Simulation summary

Q: What does optB88-vdW give for Cd4S2TeSe [P4mm] (remark: doubtful: it includes the strain energy of another functional's geometry)?
A: The formation energy from the elements is -0.53 eV atom⁻¹.

Q: What does PBE give for G-phase Zr6Co16Ge7?
A: The formation energy from the elements is -0.48 eV atom⁻¹.